First-principles data

Compound; Case; Method; Remark; Result
SiH3CH3 on the Si-precovered (16.9 atoms nm⁻²), Si-terminated tetragonal MoSi2(112) surface; slab cell with a surface area of 1.24 nm²; RPBE//rev-vdW-DF2; "the same calculation in rev-vdW-DF2 missed its lab check on clean surfaces; the surface itself rearranges; the layer rearranges into a lower form than its reference; the layer has a lower arrangement that the search missed"; "binding energy to the surface (negative if bound) 0.20 eV; shift in adsorption energy vs. the clean surface (positive if weaker) 0.06 eV"
amorphous Nb2O5; reaction Nb-O + NH3 → Nb-NH2 + H-O of one molecule with one Nb-O bond, at one 2 Å bond picked as typical, with the attacked Nb bonded to 6 O, and the leaving O to 2 Nb at an angle of 148° to the bond; transition-state theory on r2SCAN+rVV10; "not checked against measurements; a learned potential made the glass; other bonds change too; includes the molecule's move from another atom, where it may react more easily; the attacked bond doesn't fully break; no tunnelling or back reaction"; "decadic logarithm of the kinetic prefactor in s⁻¹ with the zero-point vibrational term at 25 °C 14.7; decadic logarithm of the kinetic prefactor in s⁻¹ with the zero-point vibrational term at 400 °C 13.4; decadic logarithm of the kinetic prefactor in s⁻¹ with the zero-point vibrational term at 900 °C 13.0"
bare Re(0001); ordered monolayer of the amine C8H19N (R-NH2 → RNH2*, R = octyl), 5.08 molecules per nm², 1 per cell; rev-vdW-DF2; not checked against measurements; "ΔE_rxn per molecule (vs uncoated surface + gas, negative if favourable) -1.50 eV; monolayer formation energy per unit area from the uncoated surface and the gas (negative if favourable) -7.6 eV/nm²; substrate work function before coating 5.26 eV"
[CeF3(H2O)4](aq); distorted pentagonal bipyramidal, doublet; ωB97M-V/SMD//B3LYP-D4 with no outer waters; -; "Ce IAO atomic charge 1.41 e; average IAO charge per F ligand -0.62 e; mean IAO charge of the aqua ligands 0.11 e; partial charge on the most positive H atom from intrinsic atomic orbital analysis 0.426 e; net spin population (α − β) on Ce 1.01"
N(CH3)2_ads → CH3NCH2_ads + H_ads on aluminum-terminated Ni2Al3(10-11); -; rev-vdW-DF2; not checked against measurements; reaction energy with each species adsorbed separately -0.18 eV
amorphous oxide of In and Ga in the atomic ratio 1:5; "In atom (bonded to 5 O; 3.42 Å from the defect) at an O vacancy (charge +2; the missing O was bonded to 3 Ga; nearest metals Ga at 2.2 Å, Ga at 2.3 Å, Ga at 2.3 Å, Ga at 3.4 Å and In at 3.4 Å)"; LAK on r2SCAN geometries; "such values missed their lab check, which had only other elements; a learned potential made the glass; the sign means little, as η is near 1"; ¹¹⁵In C_Q 244 MHz
alpha-quartz SiO2; Mg substituting for Si next to K in an interstitial position, charge 0, spin 1/2, about C1 symmetry, nucleus: O with 2 Si at 1.64 to 1.66 Å and 1 K at 2.77 Å, 5.01 Å from the atom with the most spin; r2SCAN on HSE06 geometries; "HSE06, which gave the structure, may spread the hole too far; in a test radical the isotropic part was over 25% off the all-electron value"; "isotropic part of the ¹⁷O hyperfine tensor -8.80 MHz; ¹⁷O anisotropic hfi parameter (A∥ − a)/2 -2.15 MHz"
gaseous WCl5(OH2); name: aquapentachlorotungsten; G0W0@ωB97X-D3(BJ)//ωB97X-D3(BJ); not checked against measurements; "ionization energy of occupied level 19, counted from the highest, degenerate levels grouped 24.5 eV; ionization energy of occupied level 20, counted from the highest, degenerate levels grouped 25.0 eV; ionization energy of occupied level 21, counted from the highest, degenerate levels grouped 25.6 eV; ionization energy of occupied level 22, counted from the highest, degenerate levels grouped 34.8 eV"
InGaZnO4 quenched into the amorphous state at 3 K ps⁻¹; "O atom (bonded to 2 In and 2 Zn; to 2 In and 1 Zn without the defect; 3.86 Å from the defect) at interstitial H (charge -1; as a hydroxyl; nearest metals Zn at 2.5 Å, In at 2.5 Å, Zn at 2.5 Å, In at 2.6 Å and Zn at 2.6 Å)"; LAK on r2SCAN geometries; "such values missed their lab check; a learned potential made the glass; it may ionize in a larger cell; metals trap two of the electrons, and in HSE06 such forms are almost never as stable as charge +1; includes a lasting rearrangement of the glass"; electric quadrupole coupling constant C_Q of the O-17 nucleus -3.06 MHz
aluminum nitride AlN; Pt substituting for Al, charge 0, spin 3/2, about C3v symmetry, nucleus: N with 4 Al at 1.88 to 1.90 Å, 4.8 Å from the atom with the most spin, mean of 9 alike; r2SCAN on HSE06 geometries; -; "quadrupolar coupling constant C_Q for nitrogen-14 -0.14 MHz; Voronoi spin population of the atom 0.013 electrons"
amorphous Si40O70 cell representing SiOₓ at x = 1.75; reaction Si-O + HBr → Si-Br + H-O of one molecule with one Si-O bond, at one 1.63 Å bond picked as typical, with the attacked Si bonded to 3 O and 1 Si, and the leaving O to 2 Si at an angle of 147° to the bond, with the molecule beside it, before it reacts; r2SCAN+rVV10; the glass is a bond-switching model; "interatomic distance from the attacked Si center to the leaving-group O 1.63 Å; Si–Br distance (attacked atom to the molecule's Br) 3.15 Å; distance d(Br–H) between the molecule's Br and the H being transferred 1.43 Å; distance between the leaving-group oxygen and the transferring hydrogen 3.78 Å"
NH2/Si(111)-(2×2) adatom/rest-atom reconstruction (bare); molecular adsorbate, areal density 0.65 nm⁻²; HSE06-D3//r2SCAN+rVV10; "the same calculation in r2SCAN+rVV10 missed its lab check; the gap nearly closes, so it's sensitive to the cell and method"; ΔE_ads (negative means binding) -3.70 eV
amorphous Si3N4 with NH2 and NH (rearranged, 6.9 HF adsorbed per nm²); 1.16 nm² slab cell; r2SCAN+rVV10; "a rebuilt layer, which a real surface needn't reach; one patch of a glass that a learned potential made; the starting surface has a lower form"; "mean Bader charge of lifted surface N bonded to 2 H from the added atoms, before modification -2.19 e; Bader charge after modification (mean), lifted surface N bonded to 2 added H -1.36 e; average length of the intact N–Si back bonds before surface modification (lifted surface N bonded to 2 added H) 1.728 Å; mean d(N–Si) of intact back bonds after modification (lifted surface N bearing 2 added H) 1.695 Å"
the reaction CH3CH2OH* → CH3CH2O* + H* on Ir(111) precovered with 1.9 (EtCp) per nm²; 1.61 nm² cell; harmonic transition-state theory on RPBE//rev-vdW-DF2; -; "log10(k_f/s⁻¹) at 200 °C 1.1; log10(k_f/s⁻¹) at 300 °C 2.9; log10(k_f/s⁻¹) at 400 °C 4.1; log10 of the reverse reaction rate per site in s⁻¹ at unit coverages and 300 °C 6.7"
monoclinic HfO2; Ba substituting for Hf next to an O monovacancy, oxygen site having 3 hafnium neighbours, mean distance 2.08 Å, excess of spin-up over spin-down worth 1 μB at charge -1 and 0 μB at charge -2; r2SCAN; "the host also self-traps holes; such values missed their lab check"; emission linewidth at 0 K for hole capture by the -2 charge state 0.47 eV
Al(C2H5)3 adsorbate on Al-terminated Al3Ta(110) bearing 5.7 Br atoms nm⁻²; slab cell with a surface area of 1.4 nm²; rev-vdW-DF2; "this method missed its lab check on clean surfaces; an adsorbed state may be short-lived"; binding energy to the surface (negative if bound) -1.23 eV